According to PBEsol (partly with r2SCAN force constants) + T-matrix and Boltzmann transport, a Ca atom occupying a C lattice site (Ca<sub>C</sub>) in 4H-SiC (4H polytype, hexagonal C site, charge state +2, Ca relaxed off-center, free-carrier scattering neglected, defect concentration 1×10²⁰ cm⁻³) (remark: the same calculation in r2SCAN missed its lab check on dopants that give free carriers; the defect's scattering is probably a little low; rough, as its electronic state depends on the k-points) has a ⟨τ<sub>ph</sub>-def⁻¹⟩ at 2 THz (IFC perturbation only) of 0.99 ns⁻¹, a ⟨τ<sub>ph</sub>-def⁻¹⟩ at 3 THz (IFC perturbation only) of 9.0 ns⁻¹, a ⟨τ<sub>ph</sub>-def⁻¹⟩ at 4 THz (IFC perturbation only) of 130 ns⁻¹, a ⟨τ<sub>ph</sub>-def⁻¹⟩ at 6 THz (IFC perturbation only) of 170 ns⁻¹, a ⟨τ<sub>ph</sub>-def⁻¹⟩ at 8 THz (IFC perturbation only) of 180 ns⁻¹ and a ⟨τ<sub>ph</sub>-def⁻¹⟩ at 12 THz (IFC perturbation only) of 160 ns⁻¹.
At the r2SCAN + T-matrix and Boltzmann transport level, a Fe interstitial (Fe<sub>i</sub>) in beta-Si<sub>3</sub>N<sub>4</sub> [P6<sub>3</sub>/m] (charge state +2, 4 unpaired electrons, free-carrier scattering neglected, defect concentration 1 × 10²⁰ cm⁻³) (remark: this method missed its lab check on dopants that give free carriers; the defect's scattering is probably a little low; leaves out scattering by the defect's spin or reorientation; this method makes the pure crystal's conductivity far too high; rough, as an atom is too loosely held to be harmonic) shows a ⟨τ<sub>ph</sub>-def⁻¹⟩ at 2 THz (IFC perturbation only) of 0.59 ns⁻¹, a ⟨τ<sub>ph</sub>-def⁻¹⟩ at 3 THz (IFC perturbation only) of 7.4 ns⁻¹, a ⟨τ<sub>ph</sub>-def⁻¹⟩ at 4 THz (IFC perturbation only) of 7.7 ns⁻¹, a ⟨τ<sub>ph</sub>-def⁻¹⟩ at 6 THz (IFC perturbation only) of 40 ns⁻¹, a ⟨τ<sub>ph</sub>-def⁻¹⟩ at 8 THz (IFC perturbation only) of 60 ns⁻¹ and a ⟨τ<sub>ph</sub>-def⁻¹⟩ at 12 THz (IFC perturbation only) of 60 ns⁻¹.
At the r2SCAN + T-matrix and Boltzmann transport level, a Cu interstitial (Cu<sub>i</sub>) in baddeleyite-type HfO<sub>2</sub> (charge state +1, free-carrier scattering neglected, defect concentration 1 × 10²⁰ cm⁻³) (remark: this method missed its lab check on dopants that give free carriers; the defect's scattering is probably a little low; the host's anharmonic force constants fit less well than usual) shows a ⟨τ<sub>ph</sub>-def⁻¹⟩ at 1.5 THz (IFC perturbation only) of 1.3 ns⁻¹, a ⟨τ<sub>ph</sub>-def⁻¹⟩ at 2 THz (IFC perturbation only) of 7.6 ns⁻¹, a ⟨τ<sub>ph</sub>-def⁻¹⟩ at 3 THz (IFC perturbation only) of 42 ns⁻¹, a ⟨τ<sub>ph</sub>-def⁻¹⟩ at 4 THz (IFC perturbation only) of 39 ns⁻¹, a ⟨τ<sub>ph</sub>-def⁻¹⟩ at 6 THz (IFC perturbation only) of 68 ns⁻¹ and a ⟨τ<sub>ph</sub>-def⁻¹⟩ at 8 THz (IFC perturbation only) of 60 ns⁻¹.
At the PBEsol (partly with r2SCAN force constants) + T-matrix and Boltzmann transport level, a W atom occupying a Ge lattice site (W<sub>Ge</sub>) in zinc-blende GeSi (ordered approximant, net defect charge -2 e, 1×10²⁶ defects/m³, e-ph scattering omitted) (remark: the same calculation in r2SCAN missed its lab check on dopants that give free carriers; from a small supercell, whose images affect the defect strongly; the real, disordered material conducts heat much less well) shows a ⟨τ<sub>ph</sub>-def⁻¹⟩ at 0.5 THz (IFC perturbation only) of 0.032 ns⁻¹, a ⟨τ<sub>ph</sub>-def⁻¹⟩ at 1 THz (IFC perturbation only) of 0.53 ns⁻¹, a ⟨τ<sub>ph</sub>-def⁻¹⟩ at 1.5 THz (IFC perturbation only) of 3.1 ns⁻¹, a ⟨τ<sub>ph</sub>-def⁻¹⟩ at 2 THz (IFC perturbation only) of 36 ns⁻¹, a ⟨τ<sub>ph</sub>-def⁻¹⟩ at 3 THz (IFC perturbation only) of 73 ns⁻¹ and a ⟨τ<sub>ph</sub>-def⁻¹⟩ at 4 THz (IFC perturbation only) of 60 ns⁻¹.
At the HSE06 (partly with r2SCAN force constants) + T-matrix and Boltzmann transport level, a Mg interstitial (Mg<sub>i</sub>) in diamond (C) (charge state -2, free-carrier scattering neglected, defect concentration 1 × 10²⁰ cm⁻³) (remark: the same calculation in r2SCAN missed its lab check on dopants that give free carriers; from a small supercell, whose images affect the defect strongly) shows a ⟨τ<sub>ph</sub>-def⁻¹⟩ at 4 THz (IFC perturbation only) of 1.4 ns⁻¹, a ⟨τ<sub>ph</sub>-def⁻¹⟩ at 6 THz (IFC perturbation only) of 8.8 ns⁻¹, a ⟨τ<sub>ph</sub>-def⁻¹⟩ at 8 THz (IFC perturbation only) of 37 ns⁻¹, a ⟨τ<sub>ph</sub>-def⁻¹⟩ at 12 THz (IFC perturbation only) of 240 ns⁻¹, a ⟨τ<sub>ph</sub>-def⁻¹⟩ at 16 THz (IFC perturbation only) of 280 ns⁻¹ and a ⟨τ<sub>ph</sub>-def⁻¹⟩ at 24 THz (IFC perturbation only) of 210 ns⁻¹.
At the HSE06 (partly with r2SCAN force constants) + T-matrix and Boltzmann transport level, a Fe atom occupying an In lattice site (Fe<sub>In</sub>) in ZnInGaO<sub>4</sub> [R3m] (ordered model, q = +1, spin moment 4 μ<sub>B</sub>, without phonon-carrier scattering, n<sub>def</sub> = 1×10²⁰ cm⁻³) (remark: the same calculation in r2SCAN missed its lab check on dopants that give free carriers; the defect's scattering is probably a little low; leaves out scattering by the defect's spin or reorientation; the change in the bonds probably reaches beyond the atoms calculated; the real, disordered material conducts heat much less well) shows a ⟨τ<sub>ph</sub>-def⁻¹⟩ at 0.5 THz (IFC perturbation only) of 0.020 ns⁻¹, a ⟨τ<sub>ph</sub>-def⁻¹⟩ at 1 THz (IFC perturbation only) of 0.31 ns⁻¹, a ⟨τ<sub>ph</sub>-def⁻¹⟩ at 1.5 THz (IFC perturbation only) of 1.7 ns⁻¹, a ⟨τ<sub>ph</sub>-def⁻¹⟩ at 2 THz (IFC perturbation only) of 4.8 ns⁻¹, a ⟨τ<sub>ph</sub>-def⁻¹⟩ at 3 THz (IFC perturbation only) of 53 ns⁻¹ and a ⟨τ<sub>ph</sub>-def⁻¹⟩ at 4 THz (IFC perturbation only) of 68 ns⁻¹.